Simulation summary

When Y,Gd-codoped polar orthorhombic (Pca2_1) HfO<sub>2</sub> with Y on 6.25% and Gd on 6.25% of the cation sites and compensating vacancies on 3.12% of the O sites (unstressed, one Hf<sub>28</sub>Y<sub>2</sub>Gd<sub>2</sub>O<sub>62</sub> SQS, uniform polarization inversion, SA-type oxygen displacement across the cation planes, Pbcm structure on the path) is calculated with r2SCAN+rVV10 (remark: this method missed its lab check; real films switch at far lower fields), the ideal coercive field from the steepest point of the switching energy profile, forward is 22.2 MV/cm and the intrinsic coercive field from the maximum slope of the switching path, backward is 30.1 MV/cm.
When polar Pca2₁ Hf<sub>0.5</sub>Zr<sub>0.5</sub>O<sub>2</sub> containing Sr on 3.12% of cation sites together with compensating O-site vacancies on 1.56% of O sites (biaxially strained (0%) (001) film, single Zr<sub>16</sub>Hf<sub>15</sub>SrO<sub>63</sub> SQS, coherent polarization reversal through the tetragonal structure) is calculated with r2SCAN meta-GGA (remark: the same calculation in r2SCAN+rVV10 missed its lab check; real films switch at far lower fields), the ideal coercive field from the steepest point of the switching energy profile, forward is 11.3 MV/cm and the intrinsic coercive field from the maximum slope of the switching path, backward is 7.6 MV/cm.
When polar orthorhombic (Pca21) ZrO2 with Sc on 3.12% of the cation sites and V on 3.12% of the cation sites (stress-free, one quasi-random Zr30ScVO64 cell, uniform polarization reversal with oxygen crossing the cation planes, through Pbcm) is calculated with DFT (PBEsol) (remark: the same calculation in r2SCAN+rVV10 missed its lab check; real films switch at far lower fields), the ideal coercive field from the steepest point of the switching energy profile, forward is 12.8 MV/cm and the intrinsic coercive field from the maximum slope of the switching path, backward is 12.8 MV/cm.
When wurtzite GaN with 2.08% of the anions replaced by As (zero stress, Ga<sub>48</sub>N<sub>47</sub>As supercell, homogeneous polarization switching via the layered hexagonal phase) is calculated with DFT (PBEsol) (remark: the same calculation in r2SCAN+rVV10 missed its lab check; real films switch at far lower fields), the ideal coercive field from the steepest point of the switching energy profile, forward is 37.1 MV/cm and the intrinsic coercive field from the maximum slope of the switching path, backward is 37.2 MV/cm.
We ran DFT (PBEsol) on polar orthorhombic (Pca21) HfO2 with Sc on 6.25% of the cation sites and compensating vacancies on 1.56% of the O sites ((001) film at -1% biaxial strain, one quasi-random Hf30Sc2O63 cell, uniform polarization reversal through the tetragonal structure) (remark: the same calculation in r2SCAN+rVV10 missed its lab check; real films switch at far lower fields) and found that its ideal coercive field from the steepest point of the switching energy profile, forward is 15.1 MV/cm and its intrinsic coercive field from the maximum slope of the switching path, backward is 14.2 MV/cm.
When Hf<sub>0.75</sub>Zr<sub>0.25</sub>O<sub>2</sub>:Ti (Pca2₁, Ti on 3.12% of cation sites) (stress-free, one SQS (Hf<sub>23</sub>Zr<sub>8</sub>TiO<sub>64</sub>), homogeneous switching, polar layers become spacers and spacers become polar) is calculated with DFT (PBEsol) (remark: the same calculation in r2SCAN+rVV10 missed its lab check; another path to the same state is lower; real films switch at far lower fields), the ideal coercive field from the steepest point of the switching energy profile, forward is 15.0 MV/cm and the intrinsic coercive field from the maximum slope of the switching path, backward is 15.5 MV/cm.
We ran r2SCAN meta-GGA on (Mg, Si)-codoped w-GaN with Mg on 16.7% and Si on 16.7% of cation sites ((0001) film, -2% biaxial strain, Ga<sub>32</sub>Mg<sub>8</sub>Si<sub>8</sub>N<sub>48</sub> SQS cell, homogeneous polarization switching via the h-BN-like structure) (remark: the same calculation in r2SCAN+rVV10 missed its lab check; real films switch at far lower fields) and found that its ideal coercive field from the steepest point of the switching energy profile, forward is 52.8 MV/cm and its intrinsic coercive field from the maximum slope of the switching path, backward is 53.5 MV/cm.
When wurtzite BeO with Zn on 8.33% of the cation sites (stress-free, one quasi-random Be44Zn4O48 cell, uniform polarization reversal through the layered hexagonal structure) is calculated with DFT (PBEsol) (remark: the same calculation in r2SCAN+rVV10 missed its lab check; real films switch at far lower fields), the ideal coercive field from the steepest point of the switching energy profile, forward is 45.9 MV/cm and the intrinsic coercive field from the maximum slope of the switching path, backward is 45.5 MV/cm.
When Hf<sub>0.5</sub>Zr<sub>0.5</sub>O<sub>2</sub>:Ce (Pca2₁, Ce on 12.5% of cation sites) (biaxially strained (0%) (111) film, single Hf<sub>14</sub>Zr<sub>14</sub>Ce<sub>4</sub>O<sub>64</sub> SQS, coherent polarization reversal through the tetragonal structure) is calculated with r2SCAN meta-GGA (remark: the same calculation in r2SCAN+rVV10 missed its lab check; real films switch at far lower fields), the ideal coercive field from the steepest point of the switching energy profile, forward is 10.2 MV/cm and the intrinsic coercive field from the maximum slope of the switching path, backward is 9.9 MV/cm.
When Sr,Ta-codoped polar orthorhombic HfO<sub>2</sub> (Pca2₁) with 3.12% Sr and 6.25% Ta on the cation sites (unstressed, one Hf<sub>29</sub>Ta<sub>2</sub>SrO<sub>64</sub> SQS, uniform polarization inversion, SA-type oxygen displacement across the cation planes, Pbcm structure on the path) is calculated with r2SCAN meta-GGA (remark: the same calculation in r2SCAN+rVV10 missed its lab check; real films switch at far lower fields), the ideal coercive field from the steepest point of the switching energy profile, forward is 18.9 MV/cm and the intrinsic coercive field from the maximum slope of the switching path, backward is 20.0 MV/cm.
We ran r2SCAN+rVV10 on Al,Ta-codoped polar orthorhombic HfO<sub>2</sub> (Pca2₁) with 6.25% Al and 6.25% Ta on the cation sites ((001) film, -2% biaxial strain, Hf<sub>28</sub>Al<sub>2</sub>Ta<sub>2</sub>O<sub>64</sub> SQS cell, homogeneous polarization switching via Pbcm with O crossing the cation planes) (remark: this method missed its lab check; real films switch at far lower fields) and found that its ideal coercive field from the steepest point of the switching energy profile, forward is 16.4 MV/cm and its intrinsic coercive field from the maximum slope of the switching path, backward is 15.2 MV/cm.
We ran DFT-LDA on Hf<sub>0.75</sub>Zr<sub>0.25</sub>O<sub>2</sub>:Ti (Pca2₁, Ti on 6.25% of cation sites) (unstressed, one Hf<sub>23</sub>Zr<sub>7</sub>Ti<sub>2</sub>O<sub>64</sub> SQS, uniform polarization inversion, SA-type oxygen displacement across the cation planes, Pbcm structure on the path) (remark: the same calculation in r2SCAN+rVV10 missed its lab check; real films switch at far lower fields) and found that its ideal coercive field from the steepest point of the switching energy profile, forward is 17.1 MV/cm and its intrinsic coercive field from the maximum slope of the switching path, backward is 17.1 MV/cm.
When polar Pca2₁ HfO<sub>2</sub> containing Y on 6.25% of cation sites together with compensating O-site vacancies on 1.56% of O sites ((111) film, +3% biaxial strain, Hf<sub>30</sub>Y<sub>2</sub>O<sub>63</sub> SQS cell, homogeneous polarization switching via Pbcm with O crossing the cation planes) is calculated with DFT-LDA (remark: the same calculation in r2SCAN+rVV10 missed its lab check; real films switch at far lower fields), the ideal coercive field from the steepest point of the switching energy profile, forward is 22.7 MV/cm and the intrinsic coercive field from the maximum slope of the switching path, backward is 20.8 MV/cm.
We ran r2SCAN meta-GGA on HfO<sub>2</sub> in the polar orthorhombic (Pca2₁) phase with anion-site N (3.12%) and compensating vacancies on 1.56% of the O sites ((111) film, 0% biaxial strain, Hf<sub>32</sub>O<sub>61</sub>N<sub>2</sub> supercell, uniform switching with O crossing the cation planes via Pbcm) (remark: the same calculation in r2SCAN+rVV10 missed its lab check; real films switch at far lower fields) and found that its ideal coercive field from the steepest point of the switching energy profile, forward is 20.5 MV/cm and its intrinsic coercive field from the maximum slope of the switching path, backward is 19.5 MV/cm.
When Hf-substituted wurtzite AlN (cation-site fraction 6.25%) with compensating cation vacancies (cation-site fraction 2.08%) ((0001) film, 0% biaxial strain, Al<sub>44</sub>Hf<sub>3</sub>N<sub>48</sub> SQS cell, homogeneous polarization switching via the h-BN-like structure) is calculated with r2SCAN meta-GGA (remark: the same calculation in r2SCAN+rVV10 missed its lab check; real films switch at far lower fields), the ideal coercive field from the steepest point of the switching energy profile, forward is 29.9 MV/cm and the intrinsic coercive field from the maximum slope of the switching path, backward is 30.0 MV/cm.
When Y,Mo-codoped polar orthorhombic Hf<sub>0.5</sub>Zr<sub>0.5</sub>O<sub>2</sub> (Pca2₁) with 12.5% Y and 6.25% Mo on the cation sites (unstressed, one Hf<sub>13</sub>Zr<sub>13</sub>Y<sub>4</sub>Mo<sub>2</sub>O<sub>64</sub> SQS, uniform polarization inversion, SA-type oxygen displacement across the cation planes, Pbcm structure on the path) is calculated with DFT-LDA (remark: the same calculation in r2SCAN+rVV10 missed its lab check; real films switch at far lower fields), the ideal coercive field from the steepest point of the switching energy profile, forward is 17.8 MV/cm and the intrinsic coercive field from the maximum slope of the switching path, backward is 18.0 MV/cm.
We ran r2SCAN meta-GGA on polar Pca2₁ ZrO<sub>2</sub> containing Nd on 6.25% of cation sites together with compensating O-site vacancies on 1.56% of O sites ((001) film, +2% biaxial strain, Zr<sub>30</sub>Nd<sub>2</sub>O<sub>63</sub> SQS cell, homogeneous polarization switching via Pbcm with O crossing the cation planes) (remark: the same calculation in r2SCAN+rVV10 missed its lab check; real films switch at far lower fields) and found that its ideal coercive field from the steepest point of the switching energy profile, forward is 14.9 MV/cm and its intrinsic coercive field from the maximum slope of the switching path, backward is 14.6 MV/cm.
When polar Pca2₁ HfO<sub>2</sub> containing La on 6.25% of cation sites together with compensating O-site vacancies on 1.56% of O sites ((111) film, -1% biaxial strain, Hf<sub>30</sub>La<sub>2</sub>O<sub>63</sub> SQS cell, homogeneous polarization switching via Pbcm with O crossing the cation planes) is calculated with r2SCAN+rVV10 (remark: this method missed its lab check; real films switch at far lower fields), the ideal coercive field from the steepest point of the switching energy profile, forward is 17.1 MV/cm and the intrinsic coercive field from the maximum slope of the switching path, backward is 16.8 MV/cm.
When Y,W-codoped polar orthorhombic ZrO<sub>2</sub> (Pca2₁) with 12.5% Y and 6.25% W on the cation sites (stress-free, one SQS (Zr<sub>26</sub>Y<sub>4</sub>W<sub>2</sub>O<sub>64</sub>), homogeneous switching, polar layers become spacers and spacers become polar) is calculated with r2SCAN meta-GGA (remark: the same calculation in r2SCAN+rVV10 missed its lab check; real films switch at far lower fields), the ideal coercive field from the steepest point of the switching energy profile, forward is 7.4 MV/cm and the intrinsic coercive field from the maximum slope of the switching path, backward is 6.3 MV/cm.
We ran r2SCAN+rVV10 on wurtzite-structure GaN with 33.3% of its cation sites occupied by Lu ((0001) film, +3% biaxial strain, Ga<sub>32</sub>Lu<sub>16</sub>N<sub>48</sub> SQS cell, homogeneous polarization switching via the h-BN-like structure) (remark: this method missed its lab check; real films switch at far lower fields) and found that its ideal coercive field from the steepest point of the switching energy profile, forward is 19.5 MV/cm and its intrinsic coercive field from the maximum slope of the switching path, backward is 19.5 MV/cm.
We ran r2SCAN meta-GGA on HfO<sub>2</sub>:Ti (Pca2₁, Ti on 12.5% of cation sites) ((111) film, +2% biaxial strain, Hf<sub>28</sub>Ti<sub>4</sub>O<sub>64</sub> SQS cell, homogeneous polarization switching with polar and spacer layers interchanged) (remark: the same calculation in r2SCAN+rVV10 missed its lab check; real films switch at far lower fields) and found that its ideal coercive field from the steepest point of the switching energy profile, forward is 6.7 MV/cm and its intrinsic coercive field from the maximum slope of the switching path, backward is 7.4 MV/cm.
We ran r2SCAN+rVV10 on polar orthorhombic (Pca21) Hf0.25Zr0.75O2 with Si on 3.12% of the cation sites (stress-free, one quasi-random Zr24Hf7SiO64 cell, uniform polarization reversal through the tetragonal structure) (remark: this method missed its lab check; real films switch at far lower fields) and found that its ideal coercive field from the steepest point of the switching energy profile, forward is 6.8 MV/cm and its intrinsic coercive field from the maximum slope of the switching path, backward is 6.6 MV/cm.
We ran DFT (PBEsol) on polar orthorhombic (Pca21) ZrO2 with Sr on 3.12% of the cation sites, compensating vacancies on 1.56% of the O sites and uncompensated vacancies on 3.12% of the O sites (stress-free, one quasi-random Zr31SrO61 cell, uniform polarization reversal with oxygen crossing the cation planes, through Pbcm) (remark: the same calculation in r2SCAN+rVV10 missed its lab check; real films switch at far lower fields) and found that its ideal coercive field from the steepest point of the switching energy profile, forward is 13.6 MV/cm and its intrinsic coercive field from the maximum slope of the switching path, backward is 13.1 MV/cm.
We ran r2SCAN+rVV10 on Mg,Ta-codoped polar orthorhombic ZrO<sub>2</sub> (Pca2₁) with 6.25% Mg and 12.5% Ta on the cation sites (stress-free, one SQS (Zr<sub>26</sub>Ta<sub>4</sub>Mg<sub>2</sub>O<sub>64</sub>), homogeneous switching, polar layers become spacers and spacers become polar) (remark: this method missed its lab check; another path to the same state is lower; real films switch at far lower fields) and found that its ideal coercive field from the steepest point of the switching energy profile, forward is 8.9 MV/cm and its intrinsic coercive field from the maximum slope of the switching path, backward is 10.1 MV/cm.
When Ga-substituted wurtzite ZnO (cation-site fraction 12.5%) with compensating cation vacancies (cation-site fraction 6.25%) (zero external stress, single Zn<sub>39</sub>Ga<sub>6</sub>O<sub>48</sub> SQS cell, concerted ferroelectric switching via layered hexagonal geometry) is calculated with r2SCAN+rVV10 (remark: this method missed its lab check; real films switch at far lower fields), the ideal coercive field from the steepest point of the switching energy profile, forward is 12.3 MV/cm and the intrinsic coercive field from the maximum slope of the switching path, backward is 10.5 MV/cm.
We ran DFT (PBEsol) on polar Pca2₁ Hf<sub>0.5</sub>Zr<sub>0.5</sub>O<sub>2</sub> containing Be on 3.12% of cation sites together with compensating O-site vacancies on 1.56% of O sites ((111) film, 0% biaxial strain, Zr<sub>16</sub>Hf<sub>15</sub>BeO<sub>63</sub> SQS cell, homogeneous polarization switching via Pbcm with O crossing the cation planes) (remark: the same calculation in r2SCAN+rVV10 missed its lab check; real films switch at far lower fields) and found that its ideal coercive field from the steepest point of the switching energy profile, forward is 15.4 MV/cm and its intrinsic coercive field from the maximum slope of the switching path, backward is 15.2 MV/cm.
When (Ca, Ti)-codoped w-GaN with Ca on 16.7% and Ti on 16.7% of cation sites ((0001) film, 0% biaxial strain, Ga<sub>32</sub>Ca<sub>8</sub>Ti<sub>8</sub>N<sub>48</sub> SQS cell, homogeneous polarization switching via the h-BN-like structure) is calculated with r2SCAN+rVV10 (remark: this method missed its lab check; real films switch at far lower fields), the ideal coercive field from the steepest point of the switching energy profile, forward is 29.2 MV/cm and the intrinsic coercive field from the maximum slope of the switching path, backward is 28.4 MV/cm.
When Sc,H-codoped polar orthorhombic ZrO<sub>2</sub> (Pca2₁) with Sc on 3.12% of cation sites and H on 1.56% of anion sites (stress-free, one SQS (Zr<sub>31</sub>ScO<sub>63</sub>H), homogeneous switching, polar layers become spacers and spacers become polar) is calculated with r2SCAN+rVV10 (remark: this method missed its lab check; another path to the same state is lower; real films switch at far lower fields), the ideal coercive field from the steepest point of the switching energy profile, forward is 17.6 MV/cm and the intrinsic coercive field from the maximum slope of the switching path, backward is 15.9 MV/cm.
When polar Pca2₁ HfO<sub>2</sub> containing Tb on 12.5% of cation sites together with compensating O-site vacancies on 3.12% of O sites (unstressed, one Hf<sub>28</sub>Tb<sub>4</sub>O<sub>62</sub> SQS, uniform polarization inversion, SA-type oxygen displacement across the cation planes, Pbcm structure on the path) is calculated with r2SCAN+rVV10 (remark: this method missed its lab check; real films switch at far lower fields), the ideal coercive field from the steepest point of the switching energy profile, forward is 21.3 MV/cm and the intrinsic coercive field from the maximum slope of the switching path, backward is 30.3 MV/cm.
We ran DFT (PBEsol) on polar orthorhombic (Pca21) Hf0.5Zr0.5O2 with Ca on 6.25% of the cation sites and compensating vacancies on 3.12% of the O sites ((111) film at 0% biaxial strain, one quasi-random Hf15Zr15Ca2O62 cell, uniform polarization reversal with the polar and spacer layers swapping roles) (remark: the same calculation in r2SCAN+rVV10 missed its lab check; real films switch at far lower fields) and found that its ideal coercive field from the steepest point of the switching energy profile, forward is 7.8 MV/cm and its intrinsic coercive field from the maximum slope of the switching path, backward is 3.4 MV/cm.
We ran r2SCAN+rVV10 on La,H-codoped polar orthorhombic ZrO<sub>2</sub> (Pca2₁) with La on 6.25% of cation sites and H on 3.12% of anion sites (0 GPa, one Zr<sub>30</sub>La<sub>2</sub>O<sub>62</sub>H<sub>2</sub> quasirandom supercell, spatially uniform +P to −P switching, tetragonal pathway) (remark: this method missed its lab check; real films switch at far lower fields) and found that its ideal coercive field from the steepest point of the switching energy profile, forward is 9.8 MV/cm and its intrinsic coercive field from the maximum slope of the switching path, backward is 5.4 MV/cm.
We ran r2SCAN meta-GGA on polar orthorhombic (Pca21) HfO2 with Nd on 6.25% of the cation sites and compensating vacancies on 1.56% of the O sites ((111) film at +2% biaxial strain, one quasi-random Hf30Nd2O63 cell, uniform polarization reversal with the polar and spacer layers swapping roles) (remark: the same calculation in r2SCAN+rVV10 missed its lab check; another path to the same state is lower; real films switch at far lower fields) and found that its ideal coercive field from the steepest point of the switching energy profile, forward is 9.9 MV/cm and its intrinsic coercive field from the maximum slope of the switching path, backward is 9.4 MV/cm.